Relaxed structures from a DFT study of interstitial He at the C core of the basal 90° Shockley partial in SiC (P63mc)

They can include metastable forms and reference structures, such as a clean host or a free molecule. Learned potentials proposed many of the starting structures, and made any amorphous part.

The defect in the dipole's cell (C448HeSi448, charge -2), relaxed in r2SCAN:
897
Lattice="19.5527 -20.1928 -1.5565 17.7566 20.1928 1.5522 0 0 12.3107" pbc="T T T"
Si 8.981 -2.355 -0.147
C 17.572 -17.968 -0.019
Si 19.368 -17.348 -0.016
C 19.452 -15.452 -0.015
Si 15.939 -14.798 -0.013
Si 21.245 -14.83 -0.016
C 15.971 -12.908 -0.011
C 21.283 -12.923 -0.014
Si 14.207 -12.277 -0.01
Si 19.514 -12.292 -0.012
Si 24.854 -12.317 -0.017
C 14.208 -10.406 -0.009
C 19.523 -10.398 -0.01
C 24.867 -10.401 -0.012
Si 12.432 -9.792 -0.01
Si 17.745 -9.768 -0.008
Si 23.087 -9.76 -0.01
Si 28.435 -9.767 -0.012
C 12.419 -7.924 -0.014
C 17.726 -7.876 -0.005
C 23.079 -7.847 -0.006
C 28.444 -7.835 -0.006
Si 8.884 -7.334 -0.023
Si 14.177 -7.286 -0.006
Si 19.494 -7.244 -0.005
Si 24.861 -7.202 -0.006
Si 30.236 -7.21 -0.015
C 8.891 -5.487 -0.044
C 14.143 -5.414 -0.002
C 19.444 -5.354 -0.002
C 24.832 -5.289 0
C 30.26 -5.292 -0.02
Si 10.649 -4.881 -0.004
Si 5.41 -4.798 -0.025
Si 15.884 -4.751 0
Si 21.207 -4.709 -0.004
Si 32.081 -4.693 -0.012
Si 26.621 -4.622 0.033
C 10.666 -3.057 0.01
C 5.473 -2.939 -0.039
C 15.795 -2.863 0.006
C 21.095 -2.813 -0.006
C 32.159 -2.787 -0.019
Si 14.008 -2.258 0.01
Si 3.774 -2.231 -0.012
Si 19.275 -2.2 0.001
Si 24.646 -2.118 0.015
Si 30.373 -2.111 -0.029
C 13.834 -0.371 0.022
C 19.07 -0.315 0.004
C 35.991 -0.307 -0.013
Si 5.693 0.221 0.04
C 26.566 -2.687 0.093
Si 12.039 0.219 0.062
He 7.776 0.548 0.304
Si 27.169 0.536 0.373
Si 9.521 0.184 1.343
C 8.082 -2.956 1.413
Si 25.081 0.534 1.407
C 8.996 2.108 1.446
C 20.222 -17.982 1.527
C 22.116 -15.468 1.524
C 16.803 -15.435 1.524
Si 23.922 -14.859 1.52
Si 18.584 -14.812 1.523
C 13.326 -12.885 1.529
C 18.623 -12.914 1.525
C 23.953 -12.941 1.523
Si 16.858 -12.284 1.527
Si 22.181 -12.3 1.525
C 11.551 -10.413 1.531
C 16.863 -10.401 1.529
C 22.193 -10.396 1.528
C 27.542 -10.411 1.526
Si 9.774 -9.802 1.528
Si 15.087 -9.779 1.531
Si 20.411 -9.765 1.53
Si 25.763 -9.76 1.527
C 9.77 -7.941 1.518
C 15.069 -7.898 1.532
C 20.395 -7.865 1.533
C 25.764 -7.834 1.532
Si 11.537 -7.328 1.531
Si 16.828 -7.259 1.534
Si 22.171 -7.229 1.533
Si 27.551 -7.192 1.537
C 11.526 -5.478 1.534
C 6.266 -5.439 1.516
C 16.782 -5.376 1.539
C 22.124 -5.333 1.536
C 27.558 -5.271 1.549
Si 8.036 -4.816 1.479
Si 13.255 -4.793 1.537
Si 18.533 -4.729 1.538
Si 23.896 -4.679 1.537
Si 29.385 -4.66 1.534
C 2.886 -2.865 1.535
C 13.205 -2.913 1.547
C 18.425 -2.836 1.541
C 23.781 -2.784 1.539
C 29.453 -2.762 1.533
Si 6.342 -2.27 1.501
Si 11.436 -2.325 1.542
Si 21.944 -2.177 1.538
Si 33.114 -2.177 1.524
C 6.26 -0.517 1.532
C 1.313 -0.318 1.544
C 21.7 -0.294 1.536
C 33.349 -0.284 1.498
Si 19.9 0.326 1.547
Si 35.153 0.333 1.519
Si 29.922 0.392 1.524
C 3.341 2.188 1.54
C 19.73 2.219 1.548
Si 5.18 2.782 1.533
Si 10.757 2.755 1.535
Si 21.471 2.865 1.545
Si 31.855 2.892 1.542
C 5.244 4.697 1.534
C 10.698 4.665 1.541
C 16.072 4.709 1.549
C 21.399 4.749 1.549
C 31.919 4.777 1.542
Si 7.055 5.296 1.521
Si 12.472 5.311 1.548
Si 17.839 5.353 1.548
Si 28.426 5.458 1.55
C 7.078 7.227 1.533
C 12.449 7.226 1.546
C 17.801 7.249 1.547
C 28.427 7.321 1.545
Si 10.656 7.847 1.544
Si 16.015 7.867 1.547
Si 21.345 7.891 1.548
C 10.66 9.769 1.545
C 16.009 9.762 1.547
C 21.332 9.767 1.545
C 26.646 9.777 1.543
Si 14.231 10.399 1.547
Si 19.561 10.398 1.545
Si 24.871 10.392 1.544
C 14.253 12.306 1.548
C 19.574 12.286 1.544
C 24.87 12.256 1.538
Si 16.043 12.928 1.547
Si 21.351 12.906 1.542
C 16.095 14.821 1.547
C 21.387 14.78 1.539
Si 17.894 15.451 1.546
C 17.997 17.345 1.547
Si 16.252 17.992 1.547
Si 16.62 -2.219 1.55
Si 27.662 -2.096 1.609
C 11.291 -0.447 1.569
C 16.41 -0.335 1.567
Si 3.133 0.288 1.554
Si 14.578 0.274 1.597
C 14.388 2.171 1.562
C 30.08 2.286 1.558
C 24.911 2.386 1.555
Si 16.154 2.815 1.554
Si 26.662 2.991 1.604
C 26.665 4.846 1.576
Si 23.149 5.406 1.555
C 23.121 7.283 1.551
Si 26.652 7.919 1.552
C 28.153 -0.242 1.739
C 8.857 -0.524 2.811
C 8.892 -5.471 3.029
Si 8.904 -2.308 2.961
Si 24.687 -2.122 3.048
C 30.813 -0.252 3.014
C 24.415 -0.239 3.004
Si 32.557 0.358 3.049
Si 7.953 2.689 2.991
C 7.959 4.636 3.038
C 17.566 -17.966 3.061
Si 19.362 -17.344 3.061
C 19.448 -15.448 3.062
Si 15.949 -14.784 3.064
Si 21.241 -14.827 3.06
C 15.977 -12.9 3.067
C 21.281 -12.921 3.063
Si 14.209 -12.279 3.07
Si 19.512 -12.291 3.065
Si 24.857 -12.318 3.059
C 14.21 -10.408 3.071
C 19.522 -10.398 3.069
C 24.869 -10.401 3.066
Si 12.435 -9.796 3.069
Si 17.744 -9.769 3.07
Si 23.087 -9.76 3.067
Si 28.435 -9.766 3.068
C 12.424 -7.933 3.067
C 17.724 -7.877 3.073
C 23.08 -7.847 3.071
C 28.443 -7.834 3.077
Si 8.887 -7.325 3.05
Si 14.177 -7.286 3.071
Si 19.492 -7.244 3.073
Si 24.861 -7.203 3.071
Si 30.236 -7.21 3.078
C 14.144 -5.414 3.075
C 19.442 -5.355 3.077
C 24.835 -5.292 3.072
C 30.262 -5.292 3.085
Si 5.422 -4.792 3.066
Si 10.644 -4.843 3.061
Si 15.881 -4.749 3.079
Si 21.204 -4.711 3.075
Si 32.088 -4.701 3.074
Si 26.624 -4.624 3.078
C 10.643 -2.99 3.074
C 5.507 -2.933 3.075
C 15.787 -2.858 3.088
C 21.088 -2.818 3.076
C 32.178 -2.806 3.076
C 26.574 -2.691 3.081
Si 3.803 -2.225 3.073
Si 13.992 -2.25 3.099
Si 19.271 -2.201 3.081
Si 30.411 -2.115 3.069
C 3.933 -0.335 3.124
C 19.057 -0.317 3.08
C 35.983 -0.304 3.071
Si 5.787 0.218 3.061
Si 0.491 0.317 3.087
Si 17.254 0.307 3.095
Si 22.558 0.359 3.054
C 6.075 2.134 3.054
C 11.662 2.107 3.107
C 17.076 2.201 3.091
C 22.357 2.246 3.086
C 32.705 2.253 3.074
C 27.524 2.376 3.15
Si 2.487 2.821 3.083
Si 13.448 2.764 3.103
Si 18.827 2.841 3.085
Si 24.072 2.93 3.105
Si 34.482 2.868 3.072
Si 29.275 2.998 3.093
C 13.38 4.673 3.089
C 18.745 4.729 3.086
C 24.032 4.801 3.104
C 29.299 4.849 3.084
Si 9.76 5.27 3.075
Si 15.156 5.327 3.089
Si 20.502 5.374 3.087
Si 25.784 5.446 3.11
Si 31.07 5.435 3.081
C 9.761 7.206 3.082
C 15.125 7.235 3.087
C 20.466 7.263 3.086
C 25.771 7.311 3.094
Si 7.979 7.855 3.075
Si 13.335 7.856 3.087
Si 18.686 7.878 3.085
Si 23.996 7.908 3.089
Si 29.311 7.919 3.085
C 13.334 9.765 3.087
C 18.675 9.765 3.084
C 23.987 9.772 3.083
Si 11.555 10.414 3.085
Si 16.902 10.399 3.085
Si 22.216 10.399 3.083
C 11.57 12.34 3.087
C 16.921 12.296 3.085
C 22.224 12.277 3.08
Si 13.368 12.948 3.085
Si 18.704 12.922 3.084
Si 23.999 12.891 3.076
C 13.411 14.848 3.085
C 18.755 14.809 3.084
Si 20.547 15.438 3.082
Si 15.223 15.465 3.085
C 15.322 17.362 3.084
Si 18.911 17.981 3.089
C 13.722 -0.374 3.158
Si 11.791 0.192 3.214
Si 27.873 0.563 3.444
Si 8.428 0.198 4.359
C 8.093 -2.997 4.522
Si 29.965 0.539 4.471
C 8.806 2.091 4.545
C 20.219 -17.977 4.599
Si 22.034 -17.36 4.598
C 22.114 -15.461 4.598
C 16.8 -15.435 4.602
Si 23.92 -14.855 4.592
Si 18.582 -14.811 4.602
C 13.323 -12.892 4.608
C 18.622 -12.914 4.604
C 23.953 -12.939 4.597
Si 16.857 -12.283 4.607
Si 22.18 -12.299 4.601
C 11.552 -10.413 4.608
C 16.862 -10.4 4.609
C 22.193 -10.395 4.605
C 27.541 -10.412 4.603
Si 9.775 -9.804 4.603
Si 15.086 -9.777 4.609
Si 20.412 -9.764 4.607
Si 25.763 -9.758 4.605
C 9.77 -7.945 4.59
C 15.068 -7.896 4.612
C 20.397 -7.862 4.611
C 25.763 -7.832 4.61
Si 11.535 -7.327 4.601
Si 16.827 -7.258 4.613
Si 22.173 -7.226 4.61
Si 27.546 -7.183 4.615
C 6.27 -5.456 4.598
C 11.522 -5.474 4.601
C 16.78 -5.375 4.617
C 22.131 -5.328 4.612
C 27.536 -5.247 4.627
Si 8.038 -4.848 4.566
Si 13.256 -4.801 4.616
Si 18.532 -4.729 4.616
Si 23.907 -4.672 4.61
Si 29.339 -4.609 4.61
C 2.888 -2.863 4.612
C 13.203 -2.924 4.633
C 18.423 -2.837 4.621
C 23.815 -2.768 4.602
C 29.335 -2.634 4.605
Si 11.428 -2.377 4.648
Si 6.408 -2.277 4.59
Si 16.62 -2.219 4.627
Si 21.956 -2.175 4.607
Si 33.124 -2.177 4.606
C 1.332 -0.316 4.638
C 16.421 -0.334 4.636
C 21.701 -0.295 4.584
C 33.349 -0.285 4.604
Si 19.898 0.326 4.608
Si 35.149 0.334 4.612
Si 25.121 0.385 4.603
C 3.359 2.193 4.628
C 14.404 2.175 4.637
C 19.725 2.219 4.623
C 24.959 2.284 4.636
C 30.137 2.389 4.621
Si 10.678 2.671 4.618
Si 5.209 2.767 4.611
Si 16.162 2.819 4.63
Si 21.464 2.865 4.622
Si 31.888 2.935 4.615
C 10.66 4.618 4.622
C 5.255 4.685 4.614
C 16.076 4.711 4.627
C 21.397 4.75 4.625
C 31.938 4.807 4.618
Si 7.066 5.283 4.593
Si 12.452 5.287 4.624
Si 17.842 5.354 4.625
Si 23.142 5.418 4.63
Si 28.426 5.447 4.633
C 7.081 7.22 4.61
C 12.439 7.213 4.623
C 17.803 7.25 4.624
C 23.117 7.291 4.627
C 28.427 7.314 4.626
Si 10.654 7.848 4.62
Si 16.016 7.867 4.624
Si 21.342 7.894 4.625
Si 26.653 7.917 4.63
C 10.66 9.77 4.623
C 16.01 9.763 4.623
C 21.331 9.769 4.622
C 26.646 9.775 4.62
Si 14.232 10.401 4.624
Si 19.561 10.4 4.622
Si 24.872 10.393 4.62
C 14.253 12.309 4.624
C 19.576 12.288 4.622
C 24.873 12.26 4.614
Si 16.043 12.93 4.623
Si 21.354 12.909 4.619
C 16.095 14.823 4.623
C 21.395 14.785 4.619
Si 17.895 15.453 4.623
C 17.997 17.348 4.627
Si 16.25 17.993 4.625
Si 27.382 -2.067 4.675
C 6.617 -0.391 4.655
Si 3.162 0.298 4.657
Si 14.602 0.278 4.653
Si 26.668 2.973 4.677
C 26.663 4.833 4.651
C 26.895 -0.235 4.801
C 11.046 -0.553 4.892
C 9.498 -0.547 5.646
Si 8.985 -2.377 6.01
C 17.566 -17.965 6.134
Si 19.36 -17.341 6.135
C 19.449 -15.447 6.139
Si 15.938 -14.797 6.142
Si 21.24 -14.823 6.137
C 15.97 -12.907 6.144
C 21.282 -12.919 6.14
Si 14.207 -12.277 6.146
Si 19.513 -12.29 6.142
Si 24.853 -12.314 6.136
C 14.207 -10.406 6.147
C 19.522 -10.397 6.146
C 24.867 -10.399 6.143
Si 12.432 -9.793 6.148
Si 17.745 -9.768 6.147
Si 23.086 -9.759 6.145
Si 28.434 -9.766 6.143
C 12.419 -7.924 6.147
C 23.079 -7.847 6.149
C 28.443 -7.834 6.149
Si 8.888 -7.348 6.127
Si 24.861 -7.202 6.15
Si 30.236 -7.21 6.141
C 8.898 -5.507 6.106
C 30.26 -5.292 6.135
Si 5.42 -4.799 6.13
Si 32.08 -4.693 6.143
C 5.502 -2.918 6.127
C 21.095 -2.813 6.149
C 32.157 -2.787 6.136
Si 30.372 -2.111 6.125
C 24.238 -0.264 6.107
C 35.991 -0.305 6.144
C 30.631 -0.219 6.077
Si 22.495 0.349 6.133
Si 32.486 0.369 6.12
Si 7.957 2.715 6.108
C 7.958 4.646 6.139
C 17.725 -7.876 6.15
Si 14.175 -7.285 6.152
Si 19.493 -7.243 6.15
C 14.14 -5.411 6.159
C 19.444 -5.354 6.153
C 24.832 -5.289 6.155
Si 10.652 -4.89 6.151
Si 15.881 -4.75 6.158
Si 21.207 -4.709 6.151
Si 26.621 -4.622 6.189
C 10.666 -3.065 6.174
C 15.789 -2.861 6.168
C 26.566 -2.687 6.248
Si 14 -2.256 6.175
Si 3.798 -2.234 6.151
Si 19.274 -2.2 6.156
Si 24.646 -2.118 6.17
C 13.804 -0.37 6.202
C 4.044 -0.344 6.209
C 19.068 -0.314 6.16
Si 5.94 0.237 6.237
Si 0.482 0.321 6.157
Si 17.251 0.308 6.175
C 6.096 2.14 6.177
C 11.696 2.115 6.164
C 17.075 2.202 6.171
C 22.349 2.245 6.156
C 32.691 2.255 6.152
C 27.514 2.353 6.229
Si 13.465 2.785 6.166
Si 18.828 2.839 6.165
Si 24.067 2.934 6.158
Si 29.267 2.946 6.176
Si 34.475 2.866 6.152
C 13.386 4.684 6.165
C 18.745 4.728 6.164
C 24.03 4.803 6.162
C 29.293 4.818 6.17
Si 9.76 5.274 6.154
Si 15.161 5.333 6.163
Si 20.503 5.373 6.164
Si 25.784 5.444 6.183
Si 31.063 5.424 6.16
C 9.761 7.208 6.159
C 15.127 7.237 6.163
C 20.467 7.262 6.164
C 25.771 7.31 6.17
Si 7.978 7.856 6.152
Si 13.335 7.854 6.161
Si 18.686 7.879 6.163
Si 23.996 7.907 6.166
Si 29.311 7.92 6.163
C 13.336 9.762 6.161
C 18.675 9.765 6.162
C 23.987 9.771 6.159
Si 11.557 10.409 6.162
Si 16.901 10.398 6.162
Si 22.216 10.397 6.16
C 11.575 12.329 6.165
C 16.921 12.296 6.162
C 22.223 12.274 6.158
Si 13.371 12.945 6.165
Si 18.705 12.922 6.16
Si 24 12.879 6.154
C 13.416 14.844 6.167
C 18.755 14.809 6.161
Si 20.546 15.439 6.158
Si 15.225 15.464 6.164
C 15.328 17.361 6.165
Si 18.913 17.982 6.168
Si 12.001 0.216 6.262
Si 27.169 0.537 6.528
Si 9.426 0.197 7.415
C 8.077 -3.033 7.545
Si 8.035 -4.874 7.625
C 33.341 -0.283 7.649
Si 25.081 0.534 7.562
C 8.971 2.096 7.599
C 20.212 -17.978 7.672
Si 22.026 -17.358 7.672
C 22.111 -15.46 7.674
C 16.803 -15.434 7.68
Si 23.916 -14.851 7.671
Si 18.583 -14.811 7.679
C 13.326 -12.885 7.685
C 18.623 -12.913 7.681
C 23.951 -12.936 7.675
Si 16.858 -12.284 7.682
Si 22.179 -12.298 7.68
C 11.551 -10.414 7.687
C 16.862 -10.401 7.685
C 22.192 -10.395 7.684
C 27.541 -10.411 7.682
Si 9.775 -9.805 7.685
Si 15.087 -9.779 7.687
Si 20.411 -9.764 7.685
Si 25.762 -9.759 7.683
C 9.769 -7.944 7.675
C 15.069 -7.898 7.688
C 20.395 -7.864 7.688
C 25.764 -7.834 7.687
Si 11.534 -7.325 7.691
Si 16.828 -7.259 7.69
Si 22.171 -7.229 7.688
Si 27.551 -7.192 7.692
C 6.26 -5.456 7.671
C 11.518 -5.47 7.7
C 16.782 -5.375 7.695
C 22.124 -5.333 7.691
C 27.558 -5.271 7.704
Si 13.248 -4.788 7.697
Si 18.533 -4.728 7.693
Si 23.896 -4.679 7.692
Si 29.385 -4.66 7.689
C 2.884 -2.871 7.683
C 13.182 -2.901 7.714
C 18.425 -2.836 7.697
C 23.782 -2.784 7.694
C 29.452 -2.762 7.688
Si 6.377 -2.354 7.677
Si 11.405 -2.312 7.706
Si 16.621 -2.219 7.707
Si 21.946 -2.177 7.692
Si 33.111 -2.177 7.678
C 1.324 -0.317 7.69
C 16.41 -0.333 7.723
C 21.702 -0.294 7.69
Si 3.141 0.3 7.698
Si 19.903 0.327 7.701
Si 35.141 0.335 7.668
Si 29.921 0.392 7.679
C 3.341 2.197 7.692
C 14.391 2.176 7.719
C 19.731 2.22 7.703
C 30.079 2.286 7.714
C 24.911 2.386 7.71
Si 10.754 2.748 7.691
Si 5.179 2.79 7.688
Si 16.157 2.818 7.71
Si 21.472 2.865 7.699
Si 31.855 2.892 7.697
C 5.244 4.698 7.687
C 10.691 4.657 7.698
C 16.073 4.711 7.704
C 21.4 4.749 7.704
C 26.665 4.846 7.731
C 31.919 4.777 7.698
Si 7.055 5.302 7.671
Si 12.47 5.309 7.703
Si 17.84 5.354 7.703
Si 23.149 5.406 7.709
Si 28.426 5.458 7.705
C 7.077 7.229 7.688
C 12.446 7.224 7.702
C 17.802 7.25 7.702
C 23.122 7.283 7.705
C 28.427 7.32 7.701
Si 10.655 7.847 7.699
Si 16.015 7.867 7.702
Si 21.345 7.89 7.702
Si 26.653 7.918 7.707
C 10.66 9.769 7.701
C 16.009 9.763 7.701
C 21.333 9.766 7.699
C 26.647 9.776 7.698
Si 14.231 10.399 7.702
Si 19.562 10.399 7.7
Si 24.87 10.388 7.698
C 14.253 12.306 7.703
C 19.576 12.287 7.699
C 24.871 12.251 7.693
Si 16.043 12.928 7.701
Si 21.354 12.906 7.696
C 16.095 14.821 7.702
C 21.395 14.784 7.694
Si 17.894 15.45 7.7
C 17.996 17.344 7.702
Si 16.251 17.992 7.702
Si 27.661 -2.096 7.764
C 11.187 -0.424 7.798
Si 14.584 0.281 7.753
Si 26.662 2.991 7.759
C 6.747 -0.521 7.892
C 28.152 -0.242 7.895
C 8.277 -0.531 8.655
Si 8.807 -2.357 9.09
Si 7.937 2.708 9.144
C 17.565 -17.967 9.215
Si 19.361 -17.345 9.215
C 19.448 -15.45 9.217
Si 15.949 -14.785 9.22
Si 21.241 -14.826 9.217
C 15.977 -12.9 9.223
C 21.281 -12.921 9.219
Si 14.209 -12.279 9.225
Si 19.512 -12.291 9.221
Si 24.855 -12.317 9.215
C 14.209 -10.408 9.226
C 19.522 -10.398 9.224
C 24.868 -10.401 9.221
Si 12.434 -9.796 9.225
Si 17.744 -9.77 9.225
Si 23.087 -9.76 9.223
Si 28.434 -9.766 9.224
C 12.424 -7.931 9.224
C 17.725 -7.878 9.228
C 23.079 -7.847 9.226
C 28.443 -7.834 9.232
Si 8.886 -7.334 9.21
Si 14.178 -7.286 9.226
Si 19.493 -7.245 9.228
Si 24.861 -7.203 9.227
Si 30.236 -7.21 9.233
C 8.882 -5.479 9.191
C 14.143 -5.412 9.23
C 19.443 -5.356 9.231
C 24.835 -5.292 9.228
C 30.262 -5.292 9.24
Si 5.413 -4.812 9.219
Si 10.622 -4.83 9.219
Si 15.881 -4.749 9.234
Si 21.205 -4.711 9.23
Si 32.087 -4.701 9.229
Si 26.624 -4.624 9.233
C 5.491 -2.94 9.219
C 10.581 -2.943 9.232
C 15.786 -2.857 9.243
C 21.09 -2.818 9.23
C 32.177 -2.806 9.231
C 26.574 -2.691 9.236
Si 3.779 -2.247 9.223
Si 19.274 -2.201 9.235
Si 24.687 -2.122 9.203
Si 30.41 -2.115 9.225
C 3.944 -0.349 9.235
C 19.062 -0.317 9.233
C 30.812 -0.252 9.17
C 35.968 -0.304 9.212
C 24.415 -0.239 9.159
Si 0.465 0.321 9.22
Si 17.263 0.309 9.247
Si 22.559 0.359 9.209
Si 32.555 0.358 9.204
C 6.055 2.133 9.211
C 17.08 2.203 9.245
C 22.358 2.246 9.241
C 32.704 2.253 9.229
Si 18.83 2.843 9.24
Si 34.48 2.868 9.227
Si 29.275 2.997 9.249
C 7.951 4.64 9.192
C 13.381 4.679 9.245
C 18.746 4.73 9.241
C 29.299 4.849 9.239
Si 9.757 5.27 9.231
Si 15.159 5.331 9.244
Si 20.503 5.375 9.241
Si 31.07 5.434 9.237
C 9.759 7.205 9.237
C 15.125 7.237 9.242
C 20.467 7.263 9.241
C 25.772 7.311 9.25
Si 7.978 7.857 9.23
Si 13.334 7.855 9.242
Si 18.686 7.879 9.24
Si 23.996 7.907 9.244
Si 29.311 7.918 9.241
C 13.334 9.764 9.242
C 18.675 9.765 9.239
C 23.986 9.77 9.238
Si 11.554 10.414 9.24
Si 16.901 10.398 9.24
Si 22.215 10.394 9.238
C 11.569 12.34 9.242
C 16.921 12.295 9.24
C 22.22 12.271 9.235
Si 13.368 12.947 9.24
Si 18.704 12.919 9.238
Si 23.995 12.875 9.23
C 13.409 14.848 9.239
C 18.754 14.806 9.237
Si 20.544 15.431 9.234
Si 15.221 15.464 9.239
C 15.317 17.361 9.236
Si 18.908 17.979 9.238
Si 13.992 -2.25 9.255
C 13.73 -0.368 9.311
Si 5.752 0.234 9.273
C 11.671 2.117 9.263
C 27.525 2.376 9.305
Si 13.456 2.776 9.259
Si 24.072 2.93 9.26
C 24.033 4.801 9.259
Si 25.784 5.446 9.265
Si 11.844 0.212 9.379
Si 27.873 0.563 9.6
Si 8.324 0.192 10.473
Si 29.966 0.538 10.628
Si 8.023 -4.851 10.728
C 8.056 -2.994 10.68
C 21.702 -0.295 10.74
C 8.785 2.075 10.68
C 20.219 -17.982 10.752
Si 22.032 -17.368 10.754
C 22.115 -15.466 10.753
C 16.802 -15.437 10.759
Si 23.919 -14.855 10.751
Si 18.584 -14.814 10.759
C 13.323 -12.892 10.764
C 18.623 -12.916 10.76
C 23.952 -12.938 10.753
Si 16.858 -12.284 10.763
Si 22.18 -12.3 10.758
C 11.551 -10.413 10.763
C 16.863 -10.401 10.765
C 22.193 -10.396 10.761
C 27.54 -10.413 10.759
Si 9.774 -9.802 10.761
Si 15.087 -9.777 10.764
Si 20.412 -9.764 10.763
Si 25.762 -9.759 10.761
C 9.768 -7.941 10.751
C 15.069 -7.896 10.765
C 20.397 -7.863 10.766
C 25.763 -7.833 10.766
Si 11.532 -7.321 10.754
Si 16.829 -7.259 10.767
Si 22.173 -7.226 10.766
Si 27.546 -7.183 10.771
C 6.261 -5.463 10.752
C 11.515 -5.461 10.75
C 16.782 -5.376 10.771
C 22.131 -5.328 10.768
C 27.536 -5.247 10.783
Si 13.255 -4.8 10.769
Si 18.534 -4.729 10.771
Si 23.907 -4.672 10.765
Si 29.34 -4.609 10.766
C 2.87 -2.871 10.758
C 13.197 -2.925 10.78
C 18.427 -2.837 10.774
C 23.815 -2.768 10.758
C 29.335 -2.634 10.761
Si 11.423 -2.367 10.801
Si 6.362 -2.292 10.766
Si 16.627 -2.219 10.779
Si 21.957 -2.175 10.763
Si 33.124 -2.178 10.761
Si 27.382 -2.067 10.831
C 6.539 -0.402 10.813
C 1.288 -0.318 10.753
C 16.436 -0.334 10.783
C 33.348 -0.285 10.759
Si 3.088 0.304 10.757
Si 14.627 0.284 10.802
Si 19.9 0.326 10.763
Si 35.148 0.333 10.765
Si 25.121 0.385 10.759
C 3.336 2.197 10.761
C 14.411 2.179 10.789
C 19.726 2.219 10.778
C 24.959 2.284 10.791
C 30.138 2.388 10.777
Si 10.678 2.669 10.775
Si 5.182 2.785 10.768
Si 16.167 2.822 10.784
Si 21.465 2.865 10.777
Si 31.889 2.934 10.771
Si 26.668 2.973 10.833
C 10.655 4.614 10.777
C 5.246 4.696 10.761
C 16.079 4.713 10.781
C 21.397 4.751 10.78
C 26.663 4.832 10.807
C 31.939 4.806 10.774
Si 7.059 5.287 10.75
Si 12.451 5.287 10.781
Si 17.844 5.356 10.78
Si 23.142 5.418 10.786
Si 28.426 5.447 10.788
C 7.079 7.221 10.765
C 12.437 7.212 10.779
C 17.804 7.251 10.779
C 23.118 7.291 10.783
C 28.427 7.313 10.782
Si 10.652 7.847 10.776
Si 16.016 7.868 10.779
Si 21.342 7.893 10.78
Si 26.653 7.917 10.786
C 10.659 9.77 10.778
C 16.01 9.763 10.778
C 21.33 9.767 10.778
C 26.646 9.774 10.777
Si 14.232 10.401 10.779
Si 19.56 10.398 10.778
Si 24.871 10.389 10.776
C 14.252 12.308 10.779
C 19.573 12.285 10.777
C 24.871 12.254 10.769
Si 16.042 12.928 10.778
Si 21.351 12.902 10.775
C 16.092 14.821 10.777
C 21.389 14.777 10.773
Si 17.891 15.45 10.775
C 17.989 17.345 10.773
Si 16.243 17.992 10.775
C 11.05 -0.541 10.999
C 26.895 -0.235 10.957
C 9.527 -0.551 11.68
C 30.635 -0.219 12.234
C 3.875 -0.338 12.275
C 24.237 -0.263 12.263
Si 0.482 0.317 12.309
Si 17.253 0.308 12.331
Si 22.494 0.349 12.29
Si 32.49 0.368 12.277
C 6.045 2.146 12.308
C 11.702 2.117 12.311
C 17.075 2.201 12.326
C 22.348 2.245 12.312
C 32.693 2.254 12.308
Si 7.938 2.716 12.268
Si 13.468 2.787 12.319
Si 18.828 2.839 12.321
Si 24.066 2.934 12.313
Si 29.267 2.946 12.332
Si 34.478 2.864 12.309
C 7.953 4.644 12.292
C 13.388 4.686 12.319
C 18.745 4.728 12.32
C 24.03 4.802 12.318
C 29.293 4.818 12.325
Si 9.758 5.273 12.312
Si 15.162 5.334 12.318
Si 20.503 5.373 12.32
Si 25.783 5.444 12.339
Si 31.063 5.423 12.315
C 9.76 7.207 12.314
C 15.128 7.238 12.318
C 20.467 7.262 12.32
C 25.771 7.31 12.326
Si 7.978 7.855 12.308
Si 13.336 7.855 12.316
Si 18.686 7.878 12.319
Si 23.996 7.907 12.322
Si 29.311 7.92 12.318
C 13.336 9.762 12.316
C 18.675 9.764 12.318
C 23.987 9.771 12.316
Si 11.557 10.409 12.317
Si 16.901 10.398 12.318
Si 22.214 10.395 12.316
C 11.575 12.329 12.32
C 16.919 12.295 12.317
C 22.22 12.271 12.313
Si 13.371 12.945 12.32
Si 18.702 12.919 12.316
Si 23.996 12.874 12.309
C 13.416 14.844 12.322
C 18.75 14.806 12.314
Si 20.538 15.432 12.312
Si 15.225 15.463 12.319
C 15.327 17.361 12.319
Si 18.898 17.979 12.312
C 27.514 2.353 12.384
